First-principles data

diamond cubic Si (Fd-3m), In on Si's site next to a vacancy of Si, net spin 0 μB at charge +1 and 1 μB at charge 0 by HISS (remark: it has rearranged away from the named sites) -> ΔQ (+1/0) 0.84 amu^½ Å, maximum atomic displacement between charge states +1 and 0 0.03 angstrom
free-standing (001) nanosheet of β-Ga$_2$O$_3$ (C2/m) containing 6 layers of cations, indexed on a 12.2 × 3.0 × 5.8 Å cell, in-plane lattice relaxed, with areas as cut, bare by r²SCAN+rVV10 (remark: not checked against measurements) -> mean cation–O bond length for 2-coordinate O at the surface 1.76 angstrom, average net atomic charge (Bader) of surface oxygen with 2 cation neighbors -1.22 e, mean cation–O bond length for 3-coordinate O at the surface 1.94 angstrom, average net atomic charge (Bader) of surface oxygen with 3 cation neighbors -1.25 e, mean cation–O bond length for 4-coordinate O at the surface 2.06 angstrom, average net atomic charge (Bader) of surface oxygen with 4 cation neighbors -1.30 e
amorphous InGaZnO$_4$, O atom (neighbours Ga at 1.86 Å (which has 4 O), Ga at 1.87 Å (4 O), Ga at 2.05 Å (5 O), Zn at 2.17 Å (4 O)), defect-free, quenched sample 7 by HSE06 ΔSCF on r²SCAN geometries (remark: not checked against measurements; a learned potential made the glass) -> O 1s core-level binding energy shift relative to the O average in the defect-free film 0.76 eV
a free-standing (001) film of 6 cation layers cut from brookite (Pbca) TiO2, indexed on a 9.2 × 5.4 × 5.1 Å cell, with 1 × (O replaced by 2 F) on each face per 50 Å² cell by r²SCAN on r²SCAN+rVV10 geometries (remark: not checked against measurements; these methods wrongly put other TiO2 phases below rutile) -> energy relative to the bulk rutile (P42/mnm) phase and free HF and H2O at 0 K 99.7 meV per cation, energy of the bulk counterpart above bulk rutile (P42/mnm) -28.7 meV per cation
zinc blende AlSb, boron substitutional on aluminum, neutral, 1e20 defects/cm³, 300 K, relaxation-time approximation by HSE06 (partly with r²SCAN force constants) + T-matrix and Boltzmann transport (remark: the same calculation in r2SCAN missed its lab check) -> ν at 50% cumulative κ$_L$ 1.3 THz, phonon mean free path (MFP) at which cumulative κ reaches 50% of the total 460 nm
amorphous Al$_2$O$_3$ with 7.2 OH/nm², reaction OH* + PhCOOH → C7H5O2* + H2O (PhCOOH = benzoic acid), 1.11 nm² cell, gas at 10 Pa by transition-state theory on ωB97M-V//r²SCAN+rVV10 (remark: r2SCAN+rVV10 missed its lab check on sticking probabilities; a lower path may exist; an unconfirmed saddle; includes a surface proton's move; one patch of a glass that a learned potential made; other bonds change too; the slab has a lower form; with estimated vibrations) -> log10 of the net rate per site in s⁻¹ at 150 °C, for this reaction in the absence of competing ones 4.4, log10 of the net rate per site in s⁻¹ at 250 °C, for this reaction in the absence of competing ones 4.3, log10 of the net rate per site in s⁻¹ at 350 °C, for this reaction in the absence of competing ones 4.3, log10 of the net rate per site in s⁻¹ at 450 °C, for this reaction in the absence of competing ones 4.2
Mo atom inserted into amorphous Si$_2$N$_2$O, mean over cells' lowest sites by DFT (r2SCAN) (remark: not checked against measurements; a learned potential made the glass; the guest binds to a flaw of the glass in some cells) -> double donor level (2+/+) above E$_v$ 0.62 eV, donor level (+/0) above E$_v$ 1.45 eV
4H-SiC (P63mc), Au on C's site, 4H polytype, hexagonal (h) C site, charge +3, no free-carrier scattering, averaged over directions by HSE06 (partly with r²SCAN force constants) + T-matrix and Boltzmann transport (remark: the same calculation in r2SCAN missed its lab check on dopants that give free carriers; the defect's scattering is probably a little low; from a small supercell, whose images affect the defect strongly) -> defect concentration for a 10% reduction in lattice thermal conductivity at 300 K 1.3e+18 per cm³, defect concentration for a 50% reduction in lattice thermal conductivity at 300 K 3.2e+19 per cm³
MoOBr$_4$ → MoBr$_4$ + O (gas phase) by CCSD(T)//ωB97X-D3(BJ) (remark: not checked against measurements; some of this molecule's thresholds have a large triples correction) -> bond strength (BDE, 0 K) 4.72 eV
a single Cu adatom on Mo(110) with Si in a quarter of its top layer by RPBE (remark: the same calculation in r2SCAN+rVV10 missed its lab check on metal adatoms; the added element's arrangement is assumed) -> energy of adsorption from the free atom (negative for stable adsorption) -2.790 eV
sublimation Ga2(C7H8NO)2(Me)4(s) → Ga2(C7H8NO)2(Me)4(g) (C7H8NO has SMILES CC([O-])c1ccccn1), molecular crystal, space group P2/c, 2 formula units per primitive cell by PBE0-D4//rev-vdW-DF2 (remark: the same calculation in rev-vdW-DF2 missed its lab check on differences between like compounds) -> sublimation energy excluding zero-point and thermal contributions 146.3 kJ/mol, Δ$_{sub}$H at 298 K (approximated by static Δ$_{sub}$E − 2RT) 141.4 kJ/mol, D4 dispersion correction to the static sublimation energy 159.8 kJ/mol
L10 TiGa (#123) by RPBE + Boltzmann transport (remark: the same calculation in r2SCAN missed its lab check) -> ρ$_{ph}$ along the a axis at 673 K 33.9 μΩ·cm, electrical resistivity due to phonon scattering at 673 K, current along c 73.3 μΩ·cm, phonon-limited electrical resistivity at 673 K, averaged over directions 41.3 μΩ·cm